Calculated properties

crystal  space group  method  magnetization M [Bohr magnetons per atom]
Tl₅MgSr₂Li₂  P4/mbm  r²SCAN  0.00
YCuOSe  P4/nmm  HSE06+D3  0.00
NaSbO₃ (sodium antimonate)  P2/m  r²SCAN  0.00
SbPS₄ (antimony thiophosphate)  P1̄  r²SCAN+D4  0.00
La₄BC₅  P2/m  r²SCAN  0.00
TlPb2Sb  P4/nmm  r²SCAN  0.00
AlIr₂Mg  Fm3̄m  r²SCAN  0.00
Cs2NaAl3F12  R-3m  r²SCAN+rVV10  0.00
Rh₄Ru₂Y₇Cl₂  I4/mmm  r²SCAN+rVV10  0.00
AgBa₃Li₂As₃  P6̄m2  r²SCAN+rVV10  0.00
BiRuZr  F4̄3m  r²SCAN+rVV10  0.00
Cd₂Ti₃  I4/mmm  r²SCAN  0.00
CrVO4-type aluminium phosphate  -  HSE  0.00
Pt₂PdTa  Pmmn  r²SCAN  0.00
CdAgBr₃  R3̄  HSE  0.00
Hg2MoO4  P2/c  r²SCAN+rVV10  0.00
BaPt2B2  I4/mmm  r²SCAN  0.00
KGaS2  I-42d  GGA-PBE  0.00
Rh2MnGa  Fm-3m  r²SCAN  0.00
CuHfSi  Pnma  r²SCAN  0.00
Hf₂SiO₆  P312  r²SCAN  0.00
α-germanium monotelluride  R3m  optB86b-vdW  0.00
Nb₃In₂Br₉  C2/m  r²SCAN+rVV10  0.00
Th₂N₂Te  I4/mmm  r²SCAN  0.00